We ran DFT-HSE06 on lithium scandium hafnium oxide (LiScHf2O6) (space group R3, no. 146) and found that its calculated direct band gap is 6.494 eV.

We ran MACE-MPA-0 (machine-learned potential) on Ag2SnSe2Te (space group Cmc21, no. 36) (under 0.5 GPa) and found that its cell volume per atom is 30 Å^3/atom.

When CdGa2SnAs4 (space group I-42m) is calculated with DFT-HSE06, the ΔH_f is -0.3 eV per atom.

When 1T-Nb2CS2 (space group P-3m1) (at 1.5 GPa) is calculated with rev-vdW-DF2, the N(E) within ~0.2 eV of E_F is 0.282 states/eV per atom.

We ran DFT-r2SCAN on the Nb-W-Mn compound NbWMn2 (space group P4/mmm, no. 123) (P4/mmm ordering, 33% unlike pairs) and found that its cell volume per atom is 14 Å^3/atom.

When Sn2Ge2SeSTe2 (space group Pm, no. 6) (under 1 GPa) is calculated with PET-OMat-S (machine-learned potential), the cell volume per atom is 27 Å^3/atom.

When the Sc-Ru-Fe-Co compound Sc6Ru4FeCo (space group P4/mmm, no. 123) (uniaxially strained by +3% along [100], zero transverse strain) is calculated with DFT-HSE06, the N(E) within ~0.4 eV of E_F is 0.435 states/eV per atom, the spin polarization around the Fermi energy is -15.75 % and the maximum local spin moment is 3.105 Bohr magnetons.

We ran MACE-MPA-0 (machine-learned potential) on the Mn-Pd-In-Bi compound Mn2Pd4InBi (space group R-3m, no. 166) (remark: without LO-TO splitting) and found that its maximum zone-center phonon frequency (no LO-TO splitting) is 159 cm⁻¹.

We ran DFT-r2SCAN on the Co-Fe-Ni compound CoFe4Ni3 (space group C2, no. 5) and found that its N(E) within ~0.2 eV of E_F is 0.680 states/eV per atom, its spin polarization around the Fermi energy is -60.97 % and its maximum local spin moment is 3.021 Bohr magnetons.

We ran DFT-HSE06 on magnesium tin sulfide (Mg4Sn3S7) (space group Imm2, no. 44) (under 0.5 GPa) and found that its length of lattice vector a is 3.794 angstrom, its b lattice parameter is 5.534 angstrom, its unit-cell parameter c is 27.66 angstrom, its ρ_calc is 3.876 g/cc, its average distance from each atom to its closest neighbor is 2.624 angstrom and its minimum first-shell distance around Mg is 2.533 angstrom.

We ran DFT-HSE06 on barium lanthanum iridium oxide (Ba2LaIrO6) (space group C2/m, no. 12) (biaxially strained by +0.5% in the (001) plane) and found that its maximum local spin moment is 1.294 Bohr magnetons.

When cobalt nickel germanide (CoNi3Ge2) (space group P4mm, no. 99) (biaxially strained by +1.6% in the (001) plane) is calculated with DFT-r2SCAN, the cell volume per atom is 12 Å^3/atom.

When magnesium zinc scandium selenide (MgZnSc4Se8) (space group F-43m, no. 216) (biaxially strained by -0.5% in the (001) plane) is calculated with MACE-MPA-0 (machine-learned potential), the total energy per atom referenced to zero strain is 0.257 meV per atom and the mean in-plane stress σ_∥ (positive = tensile) is -0.333 GPa.

When PdNi2 (space group P-3m1) (-0.75% biaxial strain in the (0001) plane) is calculated with DFT-PBEsol, the cell volume per atom is 12 Å^3/atom.

When tantalum molybdenum nitride (TaMoN) (space group P4/nmm, no. 129) (-1% [001] uniaxial strain) is calculated with DFT-PBEsol, the reflectance at 589 nm is 45.64 %, the real part of the complex refractive index at 589 nm is 3.584, the extinction coefficient k at 589 nm is 2.315, the real part of the complex refractive index at 193 nm is 1.474 and the extinction coefficient k at 193 nm is 2.373.

When scandium cobalt titanium silicide (ScCoTiSi2) (space group C2/m, no. 12) is calculated with DFT-PBEsol, the N(E) within ~0.2 eV of E_F is 0.602 states/eV per atom.